DFT results

Al3 Si1 U1 in Cmmm, (010) surface plane | RPBE (remark: on (010), nearest to Al) | dissociative adsorption barrier of gas-phase H$_2$O (RPBE) 0.25 eV | ΔE‡(H$_2$O* dissociation, RPBE) 0.49 eV | H$_2$O dissociation TS energy (RPBE) 0.25 eV | E$_{ads}$(dissociated H$_2$O, adjacent fragments, RPBE) -1.32 eV